First-principles data

Within r2SCAN, Cu3 Ni5 Ru1 in Imm2, no. 44 is found to have a calculated VBM–CBM gap of 0.0 eV.
Within SG4, Ga4 La3 in Immm, no. 71 is found to have a calculated VBM–CBM gap of 0.0 eV.
linzhiite (iron disilicide) was studied in PBEsol+DMFT, where its calculated VBM–CBM gap equals 0.0 eV. Measurements on FeSi2 (β, Cmce) find a band gap of 0.85 eV (direct).
Within HSE06, the (010) surface of Ge1 I3 Tl1 in Pnma, no. 62 (film thickness 8.6 Å) is found to have a calculated VBM–CBM gap of 3.1 eV.
Al1 P3 Si1 in Pnma, no. 62 was studied in HSE06, where its calculated VBM–CBM gap equals 0.9 eV.
The (11-20) surface of CsLaSTe in R3m (6.7 Å film) was studied in PBEsol, where its calculated VBM–CBM gap equals 1.5 eV.
Within HSE06, In2S in P31m is found to have a calculated VBM–CBM gap of 0.0 eV.
Within HSE06, the (001) surface of Au5 Cu6 Mn1 in Immm, no. 71 (film thickness 11.8 Å) is found to have a calculated VBM–CBM gap of 0.0 eV.